Calculated properties

At the rev-vdW-DF2 level, the band of the symmetric N-C stretch of CH3 bonded to N (3 modes per cell) at the reacting site after the step Ge-O-H* + Hf(NMe2)4 → Ge-O-Hf(NMe2)3* + HNMe2 (earlier: GeCl4 binds at O-H and loses Cl as HCl, then H2O replaces the grafted group's Cl with OH, releasing HCl (three times)) on α-cristobalite SiO2(101) with 4.9 single silanols per nm² (1.6 nm² cell) (remark: such values missed their lab check in r2SCAN+rVV10; the product may have lower forms) shows an intensity-weighted mean harmonic frequency of 938 cm^-1.